First-principles data

InGaSSe (space group #31); HISS; computed smallest direct gap: 2.639 eV
Ti2NbSn (space group P4/mmm); r²SCAN; electronic density of states near the Fermi level (within about 0.4 eV): 0.833 states/eV per atom
Ca4YIn5(110) slab (space group #123), 10.7 Å slab; HSE (remark: doubtful); electronic density of states near the Fermi level (within about 0.2 eV): 0.524 states/eV per atom
MnGa12 (space group Im-3); MACE-MPA-0 (machine-learned potential); arithmetic mean of the Voigt and Reuss shear moduli: 18.67 GPa; E_VRH: 49.90 GPa; elastic stiffness c11: 74.69 GPa; elastic stiffness c12: 38.84 GPa; elastic stiffness c44: 19.19 GPa; polycrystalline Poisson's ratio ν (Hill average): 0.336
RbHoS2 (space group #166); r²SCAN (remark: not the ground state); net spin moment: 1.00 μ_B/atom
ScPt4Al3(11-20) slab (space group #166), 6.4 Å slab; HSE; electronic density of states near the Fermi level (within about 0.2 eV): 0.368 states/eV per atom
wurtzite cadmium selenide, Be on the Cd site, doped with 25% beryllium; HSE; computed max. energy gap near EF: 1.821 eV; computed ε(lowest unoccupied) − ε(highest occupied): 1.821 eV; vs experiment: undoped CdSe (hexagonal, P63mc): band gap 1.74 eV
Hf3ZnGa3 (space group C2/m), (001) surface, 12.3 Å film; r2SCAN+SOC (remark: doubtful: it includes the strain energy of another functional's geometry); surface energy: 2.04 J/m^2
Rb2As3 (space group #69); r²SCAN; unit-cell parameter a: 9.213 angstrom; unit-cell parameter b: 10.15 angstrom; unit cell dimension c: 15.32 angstrom
SrLaTeSe(11-20) slab (space group #160), 4.4 Å slab; r²SCAN; vacuum work function: 2.33 eV
CaCo2Si2N (space group #139), P on the N site, 1 out of 5; GGA-PBEsol; substitutional energy: 2.49 eV
Hf2Zr2SiC2 (space group #63); PET-MAD-S 1.6 (machine-learned potential); speed of sound (shear waves, polycrystal): 3.489 km/s; Debye temperature from elastic wave velocities: 458.9 K